{"formula": "CoSi2", "sg": "Fm-3m", "case": "cleavage through a sheet of Zr on Co sites in the (111) plane, fluorite-type structure, 2.05 Zr per nm² or 1 per 4 primitive cells of the plane, neutral cell, cut between atomic planes 1.53 Å apart, with Si outermost on both sides", "xc": "r²SCAN+rVV10 on r²SCAN geometries", "remark": "not checked against measurements", "change in relaxed work of separation per Zr atom (bulk-to-surface segregation energy, negative if embrittling) [eV]": -2.06, "relative change in relaxed W_sep vs. the pure crystal [%]": -17.6, "relaxed work of separation W_sep (both surfaces combined) [J/m^2]": 3.17}